First-principles data

Compound & Space group & Method & Result & experimental value \\
\hline
γ-Mg2GeO4 & - & HSE06 hybrid DFT & calculated energy band gap 5.2 eV & Mg2GeO4 (spinel, Fd-3m): optical gap = 5.1 eV (film, spectroscopic ellipsometry) \\
InNbS2 & R-3m & r2SCAN meta-GGA & formation enthalpy -0.9 eV atom⁻¹ & - \\
Na3Cu4S4 & P2/m & DFT (PBEsol) & magnetic moment 0.0 μB/atom & - \\
Sn4As3I & R-3m & r²SCAN+rVV10 & formation enthalpy -0.1 eV atom⁻¹ & - \\
olivine-type Mg2SnS4 & - & r2SCAN meta-GGA & formation enthalpy -1.2 eV atom⁻¹ & - \\
LiBaRhF6 & P312 & r2SCAN meta-GGA & formation enthalpy -2.9 eV atom⁻¹ & - \\
ZnCN2 & I-42d & r²SCAN+D4, averaged at 300 K & mean hole effective mass mh* 2.17 m_0 & - \\
CdZn3Ti2O8 & C2 & HSE06 hybrid DFT & calculated minimum direct band gap 3.87 eV & - \\